Calculated properties

orthorhombic LaCuGa4 (Cmcm) / r2SCAN / electrons per atom (filled shells, La 5d): 2.4 / band centre from the Fermi level (filled shells, La 5d): -2.77 eV / electrons per atom (filled shells, La 4f): 0.2 / band centre from the Fermi level (filled shells, La 4f): -1.52 eV / electrons per atom (filled shells, Cu 3d): 9.6 / band centre from the Fermi level (filled shells, Cu 3d): -3.92 eV
tetragonal ScMnPd2 (P4/mmm) / r2SCAN / electrons per atom (filled shells, Sc 3d): 1.8 / band centre from the Fermi level (filled shells, Sc 3d): -2.95 eV / electrons per atom (filled shells, Mn 3d): 5.5 / band centre from the Fermi level (filled shells, Mn 3d): -3.30 eV / electrons per atom (filled shells, Pd 4d): 9.3 / band centre from the Fermi level (filled shells, Pd 4d): -3.76 eV
Sc12IrIn3 (P4/mmm) / r2SCAN / electrons per atom (filled shells, In 5p): 2.9 / band centre from the Fermi level (filled shells, In 5p): -1.88 eV
orthorhombic Sr2IrC (Immm) / r2SCAN+rVV10 / electrons per atom (filled shells, Ir 5d): 8.0 / band centre from the Fermi level (filled shells, Ir 5d): -2.63 eV / electrons per atom (filled shells, C 2p): 3.6 / band centre from the Fermi level (filled shells, C 2p): -3.34 eV
rhombohedral MgZrP2 (R-3m) / r2SCAN / electrons per atom (filled shells, Zr 4d): 2.8 / electrons per atom (filled shells, P 3p): 4.3 / band centre from the Fermi level (filled shells, P 3p): -2.76 eV
monoclinic NpTaO6 (C2/m) / r2SCAN / electrons per atom (filled shells, Np 6d): 1.6 / band centre from the valence band top (filled shells, Np 6d): -3.31 eV / electrons per atom (filled shells, Np 5f): 3.4 / band centre from the valence band top (filled shells, Np 5f): -2.29 eV / electrons per atom (filled shells, Ta 5d): 2.2 / band centre from the valence band top (filled shells, Ta 5d): -3.55 eV
EuIr2Ge2 (I4/mmm) / r2SCAN / electrons per atom (filled shells, Ge 4s): 1.3 / band centre from the Fermi level (filled shells, Ge 4s): -9.84 eV / electrons per atom (filled shells, Ge 4p): 2.7 / band centre from the Fermi level (filled shells, Ge 4p): -4.25 eV
orthorhombic Sr2PtZn (Amm2) / r2SCAN / electrons per atom (filled shells, Pt 5d): 9.5 / band centre from the Fermi level (filled shells, Pt 5d): -2.94 eV / electrons per atom (filled shells, Zn 3d): 10 / band centre from the Fermi level (filled shells, Zn 3d): -7.45 eV